Relaxed structures from a DFT study of Al3Sc (Pm-3m); L12 structure, in uniaxial strain normal to (111)

They can include metastable forms, forms that only their symmetry keeps from distorting, and reference structures, such as a clean host or a free molecule. Many lattices were held, and may come from another functional.

The crystal (Al3Sc), relaxed in r2SCAN with its uniaxial tensile strain held at 1.2% and no other strain:
{"group": "R-3m", "cell": {"a": 5.774, "c": 7.156}, "sites": [["Al", "9e", 0, 0.5, 0], ["Sc", "3a", 0, 0, 0]]}

The crystal (Al3Sc), relaxed in r2SCAN with its uniaxial tensile strain held at 3% and no other strain:
{"group": "R-3m", "cell": {"a": 5.774, "c": 7.284}, "sites": [["Al", "9e", 0, 0.5, 0], ["Sc", "3a", 0, 0, 0]]}

The crystal (Al3Sc), relaxed in r2SCAN with its uniaxial tensile strain held at 6% and no other strain:
{"group": "R-3m", "cell": {"a": 5.774, "c": 7.496}, "sites": [["Al", "9e", 0, 0.5, 0], ["Sc", "3a", 0, 0, 0]]}

The crystal (Al3Sc), relaxed in r2SCAN with its uniaxial tensile strain held at 9% and no other strain:
{"group": "R-3m", "cell": {"a": 5.774, "c": 7.708}, "sites": [["Al", "9e", 0, 0.5, 0], ["Sc", "3a", 0, 0, 0]]}

The crystal (Al3Sc), relaxed in r2SCAN with its uniaxial tensile strain held at 12% and no other strain:
{"group": "R-3m", "cell": {"a": 5.774, "c": 7.92}, "sites": [["Al", "9e", 0, 0.5, 0], ["Sc", "3a", 0, 0, 0]]}

The crystal (Al3Sc), relaxed in r2SCAN with its uniaxial tensile strain held at 15% and no other strain:
{"group": "R-3m", "cell": {"a": 5.774, "c": 8.132}, "sites": [["Al", "9e", 0, 0.5, 0], ["Sc", "3a", 0, 0, 0]]}

The crystal (Al3Sc), relaxed in r2SCAN with its uniaxial tensile strain held at 18% and no other strain:
{"group": "R-3m", "cell": {"a": 5.774, "c": 8.345}, "sites": [["Al", "9e", 0, 0.5, 0], ["Sc", "3a", 0, 0, 0]]}

The crystal (Al3Sc), relaxed in r2SCAN with its uniaxial tensile strain held at 21% and no other strain:
{"group": "R-3m", "cell": {"a": 5.774, "c": 8.557}, "sites": [["Al", "9e", 0, 0.5, 0], ["Sc", "3a", 0, 0, 0]]}

The crystal (Al3Sc), relaxed in r2SCAN with its uniaxial tensile strain held at 24% and no other strain:
{"group": "R-3m", "cell": {"a": 5.774, "c": 8.769}, "sites": [["Al", "9e", 0, 0.5, 0], ["Sc", "3a", 0, 0, 0]]}

The crystal (Al3Sc), relaxed in PBEsol with its uniaxial tensile strain held at 1.2% and no other strain:
{"group": "R-3m", "cell": {"a": 5.76, "c": 7.139}, "sites": [["Al", "9e", 0, 0.5, 0], ["Sc", "3a", 0, 0, 0]]}

The crystal (Al3Sc), relaxed in PBEsol with its uniaxial tensile strain held at 3% and no other strain:
{"group": "R-3m", "cell": {"a": 5.76, "c": 7.266}, "sites": [["Al", "9e", 0, 0.5, 0], ["Sc", "3a", 0, 0, 0]]}

The crystal (Al3Sc), relaxed in PBEsol with its uniaxial tensile strain held at 6% and no other strain:
{"group": "R-3m", "cell": {"a": 5.76, "c": 7.477}, "sites": [["Al", "9e", 0, 0.5, 0], ["Sc", "3a", 0, 0, 0]]}

The crystal (Al3Sc), relaxed in PBEsol with its uniaxial tensile strain held at 9% and no other strain:
{"group": "R-3m", "cell": {"a": 5.76, "c": 7.689}, "sites": [["Al", "9e", 0, 0.5, 0], ["Sc", "3a", 0, 0, 0]]}

The crystal (Al3Sc), relaxed in PBEsol with its uniaxial tensile strain held at 12% and no other strain:
{"group": "R-3m", "cell": {"a": 5.76, "c": 7.9}, "sites": [["Al", "9e", 0, 0.5, 0], ["Sc", "3a", 0, 0, 0]]}

The crystal (Al3Sc), relaxed in PBEsol with its uniaxial tensile strain held at 15% and no other strain:
{"group": "R-3m", "cell": {"a": 5.76, "c": 8.112}, "sites": [["Al", "9e", 0, 0.5, 0], ["Sc", "3a", 0, 0, 0]]}

The crystal (Al3Sc), relaxed in PBEsol with its uniaxial tensile strain held at 18% and no other strain:
{"group": "R-3m", "cell": {"a": 5.76, "c": 8.324}, "sites": [["Al", "9e", 0, 0.5, 0], ["Sc", "3a", 0, 0, 0]]}

The crystal (Al3Sc), relaxed in PBEsol with its uniaxial tensile strain held at 21% and no other strain:
{"group": "R-3m", "cell": {"a": 5.76, "c": 8.535}, "sites": [["Al", "9e", 0, 0.5, 0], ["Sc", "3a", 0, 0, 0]]}

The crystal (Al3Sc), relaxed in PBEsol with its uniaxial tensile strain held at 24% and no other strain:
{"group": "R-3m", "cell": {"a": 5.76, "c": 8.747}, "sites": [["Al", "9e", 0, 0.5, 0], ["Sc", "3a", 0, 0, 0]]}

The crystal (Al3Sc), relaxed in PBEsol with its uniaxial tensile strain held at 27% and no other strain:
{"group": "R-3m", "cell": {"a": 5.76, "c": 8.959}, "sites": [["Al", "9e", 0, 0.5, 0], ["Sc", "3a", 0, 0, 0]]}

The crystal (Al3Sc), relaxed in PBEsol with its uniaxial tensile strain held at 30% and no other strain:
{"group": "R-3m", "cell": {"a": 5.76, "c": 9.17}, "sites": [["Al", "9e", 0, 0.5, 0], ["Sc", "3a", 0, 0, 0]]}

The crystal (Al3Sc), relaxed in PBEsol with its uniaxial tensile strain held at 33% and no other strain:
{"group": "R-3m", "cell": {"a": 5.76, "c": 9.382}, "sites": [["Al", "9e", 0, 0.5, 0], ["Sc", "3a", 0, 0, 0]]}

The crystal (Al3Sc), relaxed in RPBE with its uniaxial tensile strain held at 1.2% and no other strain:
{"group": "R-3m", "cell": {"a": 5.849, "c": 7.249}, "sites": [["Al", "9e", 0, 0.5, 0], ["Sc", "3a", 0, 0, 0]]}

The crystal (Al3Sc), relaxed in RPBE with its uniaxial tensile strain held at 3% and no other strain:
{"group": "R-3m", "cell": {"a": 5.849, "c": 7.378}, "sites": [["Al", "9e", 0, 0.5, 0], ["Sc", "3a", 0, 0, 0]]}

The crystal (Al3Sc), relaxed in RPBE with its uniaxial tensile strain held at 6% and no other strain:
{"group": "R-3m", "cell": {"a": 5.849, "c": 7.593}, "sites": [["Al", "9e", 0, 0.5, 0], ["Sc", "3a", 0, 0, 0]]}

The crystal (Al3Sc), relaxed in RPBE with its uniaxial tensile strain held at 9% and no other strain:
{"group": "R-3m", "cell": {"a": 5.849, "c": 7.808}, "sites": [["Al", "9e", 0, 0.5, 0], ["Sc", "3a", 0, 0, 0]]}

The crystal (Al3Sc), relaxed in RPBE with its uniaxial tensile strain held at 12% and no other strain:
{"group": "R-3m", "cell": {"a": 5.849, "c": 8.023}, "sites": [["Al", "9e", 0, 0.5, 0], ["Sc", "3a", 0, 0, 0]]}

The crystal (Al3Sc), relaxed in RPBE with its uniaxial tensile strain held at 15% and no other strain:
{"group": "R-3m", "cell": {"a": 5.849, "c": 8.238}, "sites": [["Al", "9e", 0, 0.5, 0], ["Sc", "3a", 0, 0, 0]]}

The crystal (Al3Sc), relaxed in RPBE with its uniaxial tensile strain held at 18% and no other strain:
{"group": "R-3m", "cell": {"a": 5.849, "c": 8.453}, "sites": [["Al", "9e", 0, 0.5, 0], ["Sc", "3a", 0, 0, 0]]}

The crystal (Al3Sc), relaxed in RPBE with its uniaxial tensile strain held at 21% and no other strain:
{"group": "R-3m", "cell": {"a": 5.849, "c": 8.668}, "sites": [["Al", "9e", 0, 0.5, 0], ["Sc", "3a", 0, 0, 0]]}

The crystal (Al3Sc), relaxed in RPBE with its uniaxial tensile strain held at 24% and no other strain:
{"group": "R-3m", "cell": {"a": 5.849, "c": 8.883}, "sites": [["Al", "9e", 0, 0.5, 0], ["Sc", "3a", 0, 0, 0]]}

The crystal (Al3Sc), relaxed in RPBE with its uniaxial tensile strain held at 27% and no other strain:
{"group": "R-3m", "cell": {"a": 5.849, "c": 9.097}, "sites": [["Al", "9e", 0, 0.5, 0], ["Sc", "3a", 0, 0, 0]]}

The crystal (Al3Sc), relaxed in RPBE with its uniaxial tensile strain held at 30% and no other strain:
{"group": "R-3m", "cell": {"a": 5.849, "c": 9.312}, "sites": [["Al", "9e", 0, 0.5, 0], ["Sc", "3a", 0, 0, 0]]}
